First-principles data

Calculations on Ac5Rh2O12 in C2/m with r2SCAN yield a largest atom-resolved magnetic moment of 0.68 μ_B, a magnetic polarization J of 0.00 T and a lowest energy among non-FM spin configurations, referenced to FM of -5 meV per magnetic atom.